Calculated properties

Ca₂Mn₇P₄ (Pmn2₁, orthorhombic) by DFT (r2SCAN) => theoretical band gap 0.00 eV
BaNiIr₂ (R3̄m, rhombohedral) by DFT (r2SCAN) => theoretical band gap 0.00 eV